HSE12 run on Cs2Li3I5 (space group C2/m), Te substituting for I (3-fold site), 6.67% Te finished: calculated largest eigenvalue gap in the neighborhood of the Fermi level = 2.681 eV, calculated E_LUMO − E_HOMO = 1.968 eV, total spin magnetic moment of the cell = 1 μ_B, maximum local spin moment = 0.577 μ_B
DFT-r2SCAN run on La2Ir4CuAs3 (space group P-4m2, No. 115), neutral La vacancy defect, vs. pure elements, 30 atoms/cell finished: defect formation enthalpy ΔHf = 4.88 eV
DFT-HSE06 run on Hf2TaS4Se2 (space group P3m1, No. 156), neutral S vacancy defect (site 2 of 4), vs. pure elements, 36 atoms/cell (remark: doubtful: it includes the strain energy of another functional's geometry) finished: defect formation enthalpy ΔHf = 2.17 eV
WC run on VCr4Al, slab cut parallel to the (101) plane, approximately 8 Å thick, with Fe on the outermost Cr sites (remark: doubtful) finished: electronic density of states near the Fermi level (within about 0.2 eV) = 0.931 states/eV per atom, spin polarization near EF = -4.39 %, maximum local spin moment = 2.357 μ_B
DFT-HSE06 run on Sc3InAl2N6 (space group Pmmm, No. 47), Sn at the Al position, sublattice concentration 1/8 (remark: doubtful: it includes the strain energy of another functional's geometry) finished: substitutional energy = 4.00 eV
DFT-PBEsol run on Sn2Si7C (space group R3m, No. 160), (11-20) facet, thickness t = 5.8 Å finished: electronic density of states near the Fermi level (within about 0.2 eV) = 0.315 states/eV per atom
DFT-HSE06 run on SrCo2O3 (space group Cmmm, No. 65) finished: mean atomic volume = 13.1 Å^3/atom
PET-OMat-S (machine-learned potential) run on Hf2IrAl8 (space group P4/mmm, No. 123) finished: mean atomic volume = 17.1 Å^3/atom